Computed values

compound; system; method; remark; result
Cu(111) (clean surface); "reaction [C5H7O2]* + Ru(PhEt)(Et-chd) → [C5H7O2]Ru(PhEt)* + Et-chd (Ru(PhEt)(Et-chd) = (1-ethyl-1,4-cyclohexadiene)(ethylbenzene)ruthenium) at a full inhibitor layer of acetylacetone (enol) (bound by Hacac → C5H7O2* + ½ H2; 2.7 per nm²), 1.48 nm² cell, gas at 10 Pa"; transition-state theory on r2SCAN+rVV10; "not checked against measurements; from a constrained structure, not a true saddle; the true top may be higher; with estimated vibrations"; "Arrhenius activation energy of the reaction from the adsorbed state (250 °C) 1.79 eV; log10 of the prefactor of the reaction from the adsorbed state in s⁻¹ (250 °C) 15.9; log10 of the rate constant of the reaction from the adsorbed state in s⁻¹ (250 °C) -1.4; log10 of the reaction probability per collision (250 °C) -14.8"
Ru(0001) (clean surface); "tetrakis(dimethylamido)hafnium adsorbed on a full inhibitor layer of (diethylamino)trimethylsilane (bound by SiMe3(NEt2) → SiC7H18N* + ½ H2; 1.9 per nm²), less one molecule per cell,, 1.57 nm² cell"; transition-state theory on rev-vdW-DF2//r2SCAN+rVV10; "not checked against measurements; the inhibitors move aside, over an unknown barrier; with estimated vibrations"; "Arrhenius activation energy of molecular desorption (250 °C) 2.89 eV; log10 of the rate constant of molecular desorption in s⁻¹ (150 °C) -10.9; log10 of the rate constant of molecular desorption in s⁻¹ (250 °C) -4.3; log10 of the rate constant of molecular desorption in s⁻¹ (350 °C) 0.1"
amorphous HfO2 with 6.7 OH/nm²; "(cyclopentadienyl)tris(dimethylamido)zirconium adsorbed on a full inhibitor layer of (dimethylamino)trimethylsilane (bound by SiMe3(NMe2) + H* → SiC3H9* + C2H7N; 2.5 per nm²), 1.19 nm² cell"; r2SCAN+rVV10; "not checked against measurements; one patch of a glass that a learned potential made"; molecular adsorption energy (negative if bound) -0.78 eV
W(110) (clean surface); "reaction Ru(tmm)(CO)3 → Ru(tmm)(CO)2* + CO* (Ru(tmm)(CO)3 = tricarbonyl(trimethylenemethane)ruthenium) at a full inhibitor layer of aniline (bound by aniline → C6H6N* + ½ H2; 2.7 per nm²), 1.48 nm² cell"; r2SCAN+rVV10; -; "reacting Ru-C distance at the transition state 2.81 Å; reacting Ru-W distance at the transition state 4.39 Å; reacting C-W distance at the transition state 2.66 Å"
TiN(100) (clean surface); "reaction RuO4 → RuO3* + O* at a full inhibitor layer of diethyl sulfide (bound by Et2S → C2H5S* + C2H5*; 2.2 per nm²), 1.78 nm² cell"; rev-vdW-DF2//r2SCAN+rVV10; "not checked against measurements; an unconfirmed saddle; its electronic state is in doubt; other bonds change too"; activation barrier (from the adsorbed state) 0.09 eV
(101) face of α-cristobalite (SiO2) bearing 4.9 chlorine atoms per square nanometer; reaction Cl* + Hf(MeCp)2Me(OMe) → Me* + Hf(MeCp)2Cl(OMe) (Hf(MeCp)2Me(OMe) = methoxo(methyl)bis(methylcyclopentadienyl)hafnium), 1.63 nm² cell, gas at 10 Pa; transition-state theory on ωB97M-V//r2SCAN+rVV10; "r2SCAN+rVV10 missed its lab check on sticking probabilities; a higher saddle may lie on the way; with estimated vibrations"; "log10 of the net rate per site in s⁻¹, ignoring competing reactions (150 °C) -11.1; log10 of the net rate per site in s⁻¹, ignoring competing reactions (250 °C) -10.0; log10 of the net rate per site in s⁻¹, ignoring competing reactions (350 °C) -9.2; log10 of the net rate per site in s⁻¹, ignoring competing reactions (450 °C) -8.6"